First-principles data

Crystal, Symmetry, System, Theory, Remark, Electron affinity [eV], measured
titanium(IV) oxide(B), -, "(100) surface, 11.7 Å thick film", DFT-LDA, -, 5.06, TiO2 (phase not stated): electron affinity 4.1 eV
GaInSe2, "R3m, no. 160", "nanosheet, number of layers: 4", DFT-LDA, doubtful, 4.48, -
H3LiMg, "R3c, no. 161", "(11-20) surface, 9.9 Å thick film", DFT (r2SCAN), -, 2.15, -
CdMgTe3Zn, "P3m1, no. 156", "(11-20) surface, 9.1 Å thick film", WC, -, 3.61, -